## (10-14)-oriented MnCl2 surface, reaction Mn(acac)2* → Mn vacancy + Mn(acac)2(g) at a top Mn atom (originally bonded to 5 Cl), in-plane supercell area: 1.58 nm2
RPBE//r2SCAN+rVV10 results
remark: not checked against measurements
desorption energy of the etch product: -0.46 eV

## bare RuAl (110) substrate, B atom (bonded to 3 H, and to 2 Ru and Al of the surface) of intact adsorbed BH3, surface concentration Γ = 1.00 nm⁻²
r2SCAN ΔSCF on r2SCAN+rVV10 geometries results
remark: its lab check passed, but had no case like this; partly dissociated, with a bond stretched by over 18%
core-level B 1s binding energy (from the Fermi level, calibrated to one measured line): 188.84 eV

## baddeleyite (zirconium(IV) oxide), Co_Zr, net magnetization 5 μB (q = +2), 4 μB (q = +1)
DD-r2SCAN results
remark: the same atoms are lower as another defect; the spin is unsure; such values missed their lab check
effective phonon energy (charge +2, along the +2/+1 configuration coordinate): 35 meV
relaxation energy (charge +1, from the geometry of charge +2): 1.26 eV
Huang Rhys factor (charge +1, from the geometry of charge +2): 29
effective phonon energy (charge +1, along the +2/+1 configuration coordinate): 39 meV
emission width at 0 K (electron capture at charge +2): 0.57 eV

## C2H5 + H⁻ channel of DEA to gaseous C2H6, parent molecule: ethane
B2GP-PLYP-D3(BJ)//ωB97X-D3(BJ) results
remark: not checked against measurements
thermochemical threshold energy at 0 K: 3.68 eV

## Σ11(332)[1-10] symmetric tilt GB in fcc Rh
DFT (PBEsol) results
remark: not checked against measurements
work of separation: 4.02 J/m²

## a-InGaZnO4 at a low density of 5.53 g/cm³, O atom (bonded to 2 In and 1 Ga; 2.85 Å from the defect) at interstitial H (charge -1; as H on metal; nearest metals Zn at 1.6 Å, Zn at 1.7 Å, In at 2.3 Å, Ga at 3.3 Å and Zn at 3.5 Å)
r2SCAN meta-GGA results
remark: not checked against measurements; a learned potential made the glass; usually not the lowest form at this charge; without the cell's charged background, about 0.2 eV higher per unit of positive charge; with the core hole its sign may differ
initial-state O 1s binding-energy shift (relative to its element's mean in the defect-free film): 0.41 eV
initial-state O 1s binding-energy shift (relative to the same atom without the defect): -0.12 eV

## gas-phase oxidative addition of HCl to Ru(CH2CHCHCH2)(CO)2 to form RuH(CH2CHCHCH2)Cl(CO)2
CCSD(T)//ωB97X-D3(BJ) results
remark: the same calculation in ωB97M-V missed its lab check on activation energies; part of the path wasn't followed, so the barrier may be higher; its basis overbinds saddles with such heavy atoms, so the barrier is probably too low
activation enthalpy at 298 K (from separated reactants, singlet path): -25.8 kJ/mol

## Ru(0001), with a quarter layer of O in hcp hollows (2×2), Ti atom (in Cl3Ti; bonded to 3 Cl, and to 2 O and Ru of the surface) of reacted TiCl4 (split into Cl3Ti (on O and Ru) and Cl (on Ru)), coverage 0.99 per nm²
PBEsol ΔSCF on r2SCAN+rVV10 geometries results
remark: its lab check passed, but had no case like this; its calibration, in a metal, may not carry over; other products may be lower; less sure for a transition metal in a compound
core-level Ti 2p3/2 binding energy (from the Fermi level, calibrated to one measured line): 455.40 eV

## a free-standing (010) film of 3 cation layers cut from monoclinic (P21/c) HfO2, bare
r2SCAN+rVV10 results
remark: not checked against measurements; it may have no barrier to the lower form; only metastable
effective coordination number in cation layer 1 (counted from the surface, mean of both faces): 4.7
effective coordination number in cation layer 2 (counted from the surface, mean of both faces): 6.7

## a-In–Ga–Zn–O with cation ratio In:Ga:Zn = 1:1:2, Zn atom (bonded to 4 O; to 5 O without the defect; 2.58 Å from the defect) at an O vacancy holding two H (charge +2; as one H on metal and a hydroxyl; the missing O was bonded to 1 In and 3 Zn; nearest metals Zn at 2.0 Å, Zn at 2.0 Å, In at 2.1 Å, Zn at 2.4 Å and Zn at 3.6 Å)
r2SCAN meta-GGA results
remark: not checked against measurements; a learned potential made the glass; without the cell's charged background, about 0.2 eV higher per unit of positive charge; with the core hole its sign may differ
initial-state Zn 1s binding-energy shift (relative to its element's mean in the defect-free film): 0.11 eV
initial-state Zn 1s binding-energy shift (relative to the same atom without the defect): 0.34 eV

## diffusion of the interstitial H along the Σ3 (112)[1-10] symmetric tilt grain boundary in CsCl-type RhAl
RPBE results
remark: not checked against measurements
segregation energy from the same defect in bulk RhAl (negative if bound): -0.93 eV

## amorphous In-Ga-Zn oxide (In:Ga:Zn = 3:1:2), O atom (neighbours In at 2.06 Å (which has 5 O), In at 2.08 Å (6 O), In at 2.10 Å (6 O)), defect-free, quenched sample 4, rearranged to a lower form, 1 eV broadening, energy scale calibrated to ZnO's measured peak
r2SCAN with a full core hole results
remark: such values missed their lab check; a learned potential made the glass
onset of the O K-edge absorption (where the cross-section reaches 0.25 Mb): 531.09 eV
centroid of the O K-edge absorption (over 528 to 548 eV): 538.35 eV
peak energy of the O K-edge absorption (1st of 2 peaks): 533.3 eV
peak energy of the O K-edge absorption (2nd of 2 peaks): 537.3 eV

## interstitial H in amorphous In-Ga-Zn oxide (In:Ga:Zn = 1:4:1), 174-atom sample no. 6
r2SCAN meta-GGA results
remark: a learned potential made the glass; not checked against measurements
mean energy over all O sites, relative to the most stable form found (charge +1): 1.01 eV
standard deviation of the energy over all O sites (charge +1): 0.40 eV

## CoSi2 (fluorite, C1), Σ11 (113)[1-10] symmetric tilt GB, Sn on Si site, 0.94 nm² per solute atom
r2SCAN meta-GGA results
remark: not checked against measurements; the host has moments that may be an artifact; the fracture surfaces are metastable
Rice-Wang change in the work of separation per solute atom (negative if embrittling) (solute left where the cleavage finds it): -0.76 eV
change in the work of separation per area (solute left where the cleavage finds it): -0.13 J/m²
free-surface segregation energy from a substitutional site in bulk CoSi2 (negative if bound) (solute left where the cleavage finds it): -1.71 eV

## a-In–Ga–Zn–O with cation ratio In:Ga:Zn = 4:2:3, O atom (bonded to 3 In; 3.05 Å from the defect) at an O vacancy holding one H (charge +1; as H on metal; the missing O was bonded to 2 In and 1 Zn; nearest metals In at 2.0 Å, Zn at 2.1 Å, In at 2.1 Å, Ga at 3.5 Å and In at 3.5 Å)
r2SCAN meta-GGA results
remark: not checked against measurements; a learned potential made the glass; without the cell's charged background, about 0.2 eV higher per unit of positive charge; with the core hole its sign may differ
initial-state O 1s binding-energy shift (relative to its element's mean in the defect-free film): 0.33 eV
initial-state O 1s binding-energy shift (relative to the same atom without the defect): 0.18 eV

## fluorinated β-Ga2O3(010), with 11.6 F per nm², reaction Ga(acac)2* + F* + Hacac(g) → Ga(acac)3* + HF(g) at a top Ga atom (originally bonded to 3 F and 2 O), 1.37 nm² cell
HSE06-D3(BJ)//r2SCAN+rVV10 results
remark: not checked against measurements; a state may be metastable; crowded by its periodic images; the surface is metastable, as it has a lower form
reaction energy of the ligand's uptake: 0.47 eV